clean wz-ZnO(10-10) surface, surface Zn atom (bonded to 3 O, and to Br of the adsorbate; level with the adsorbate-free surface's top heavy atom; Zn-O 1.94 to 2.08 Å, Zn-adsorbate Br 2.43 Å) beside reacted HBr (split into Br (on Zn) and H (on O)), at a coverage of 0.75/nm² by PBEsol ΔSCF on r²SCAN+rVV10 geometries (remark: its lab check passed, but had no case like this; its calibration, in a metal, may not carry over; other products may be lower) => Zn 2p3/2 binding energy (referenced to the vacuum level of the adsorbate-free surface, calibrated to one measured line) 1026.87 eV